Simulation summary

Calculations on tetragonal RbAgI2 (I-4m2) with PBEsol yield an elastic modulus C13 of 15.49 GPa, an elastic modulus C33 of 31.71 GPa, an elastic modulus C44 of 5.62 GPa, a Poisson's ratio (Hill) of 0.348, a polycrystalline longitudinal sound velocity of 2.346 km/s and a S-wave velocity of the polycrystalline material of 1.133 km/s.
Calculations on monoclinic CaLi4AsP (P2/m) with PET-OMat-S (machine-learned potential) yield a K0 of 42 GPa.
With PBEsol, we obtain for the (110) surface of cubic CaMgAgGa (F-43m) (9.8 Å slab) a surface energy of 0.75 J m⁻².
Calculations on monoclinic Y2Rh2Zn (C2/c) with r2SCAN+SOC yield a density of electronic states g(E) within roughly 0.2 eV on either side of the Fermi level of 0.495 states/eV per atom.
Calculations on a neutral chlorine vacancy (site 3 of 3) in triclinic Y4AlCl5 (P-1) (supercell of 30 atoms) with r²SCAN yield a density of electronic states g(E) within roughly 0.4 eV on either side of the Fermi level of 0.409 states/eV per atom.
Calculations on a molybdenum substitutional on germanium in trigonal Ge2As2Te5 (P-3m1) (1/8 substitution) with r²SCAN (remark: doubtful: the moment doesn't fit the electron count, so bands are partly filled on this k-mesh) yield a total magnetic moment per cell of 3.555 μ_B and a largest atomic spin magnetic moment of 2.317 μ_B.
With HSE06, we obtain for a slab cut parallel to the (110) plane of Sr2Sn2Bi (≈9-Å-thick layer, indices in the ordered crystal's lattice basis) a WF of 3.20 eV.
Calculations on a potassium substitutional on sodium in trigonal NaHf2N3 (P-3m1) (1/4 substitution) with r²SCAN yield an energy of substitution of 0.79 eV.
With LDA, we obtain for the (0001) surface of Ca3WN3 (P63/m) (5.0 Å film) (remark: doubtful: it includes the strain energy of another functional's geometry) a surface energy of 0.94 J m⁻².
Calculations on a chlorine substitutional on selenium in rhombohedral ordered MgSe0.5Te0.5 (R3m) (1/16 substitution) with r2SCAN+rVV10 (remark: doubtful: it includes the strain energy of another functional's geometry) yield an energy of substitution of 1.35 eV.
With PET-OMat-S (machine-learned potential), we obtain for the (110) surface of FeCoPt2 (Pmmm) (8.7 Å film) a surface energy of 1.73 J m⁻².
With r2SCAN+rVV10, we obtain for trigonal Sn2As2Se5 (P-3m1) a lattice parameter a of 3.956 Å and a unit cell dimension c of 16.32 Å.